When InGaAl2O6 (R3) is calculated with MACE-MPA-0 (machine-learned potential), the shear sound speed (polycrystalline) is 4.140 km/s and the elastic-constant Debye temperature T_D is 637.3 K.